Computed values

crystal & symmetry & experiment & theory & result \\
\hline
Ce₅C₂Br₉ & Pnma & - & r2SCAN+U shifted to the HSE06 gap & refractive index at long wavelengths 2.16; electronic permittivity 4.67; refractive index at 589 nm 2.30; birefringence at long wavelengths 0.109; birefringence at 589 nm 0.162; onset of direct absorption at 1 per μm 2.73 eV \\
Y₇RuI₁₂ & R-3 & - & r2SCAN+rVV10 & mean Bader basin volume (Y) 17.2 Å³; mean Bader basin volume (Ru) 39.4 Å³; mean Bader basin volume (I) 48.0 Å³ \\
K₄Mn₂O₇ & C2/m & - & r2SCAN+U & electrons per atom (filled shells, K 3p) 6.0; band centre from the valence band top (filled shells, K 3p) -12.49 eV; electrons per atom (filled shells, Mn 3d) 4.8; band centre from the valence band top (filled shells, Mn 3d) -4.29 eV; electrons per atom (filled shells, O 2p) 4.9; band centre from the valence band top (filled shells, O 2p) -2.75 eV \\
Tl₂Te₃ & C2/c & Tl2Te3 (monoclinic, Cc): density = 7.988 g/cm³ (X-ray density, X-ray diffraction) & r2SCAN+rVV10 & shear modulus 10.6 GPa; Young's modulus 28.1 GPa; Poisson ratio 0.32; density 7.88 g/cm³; hydrostatic bulk modulus 25.5 GPa; universal anisotropy index 0.59 \\
Zr₂CuGa₃ & Fmmm & - & r²SCAN & absorption of a small sphere in water (400 to 700 nm) 12 μm²/μm³; absorption of a small sphere in water (700 to 1350 nm) 5.0 μm²/μm³ \\
EuC₂ & C2/c & - & r²SCAN & bulk modulus 52 GPa \\
NiAs₂O₄ & P4₂/mbc & - & r2SCAN+U shifted to the HSE06 gap & refractive index at long wavelengths 2.00; electronic permittivity 3.98; refractive index at 589 nm 2.05; birefringence at long wavelengths 0.084; birefringence at 589 nm 0.093; Abbe number 26 \\
BaBiVO₅ & P-1 & - & r²SCAN & bulk modulus 32 GPa \\
HoGa₃ & Pm-3m & - & r²SCAN & absorption of a small sphere in water (400 to 700 nm) 9.3 μm²/μm³; absorption of a small sphere in water (700 to 1350 nm) 3.7 μm²/μm³ \\
BaTiF6 & R-3 & - & r²SCAN & electron mass (in the ab plane) 40 m_e; electron mass (along c) 24 m_e \\
SrPd₂Bi₃ & C2/m & - & r2SCAN+rVV10 & reflectance (450 nm) 52 %; reflectance (550 nm) 60 %; reflectance (633 nm) 61 %; reflectance (650 nm) 62 % \\
Ca4MgTe5 & R-3m & - & HSE & calculated band gap 2.31 eV \\
CsGd(SeO4)2 & P-3 & - & r²SCAN & electrons per atom (filled shells, Cs 5p) 6.0; band centre from the valence band top (filled shells, Cs 5p) -5.17 eV; electrons per atom (filled shells, Gd 5d) 1.1; band centre from the valence band top (filled shells, Gd 5d) -3.04 eV; electrons per atom (filled shells, Gd 4f) 7.1; band centre from the valence band top (filled shells, Gd 4f) -2.02 eV \\
C₄H₆Mn₂O₆ & P2₁/c & - & r2SCAN+U+rVV10 & mean Bader charge (Mn) 1.59 e; mean Bader charge (H) 0.21 e; mean Bader charge (C) 0.86 e; mean Bader charge (O) -1.32 e \\
MgCuAu₄Zn₂ & R-3m & - & r²SCAN & nearest neighbours (Cu–Au) 2.64 Å; nearest neighbours (Au–Zn) 2.69 Å; nearest neighbours (Mg–Au) 2.76 Å \\
HgGe₂Br₄ & Cm & - & r2SCAN+rVV10 & band centre from the valence band top (filled shells, Br 4p) -2.70 eV \\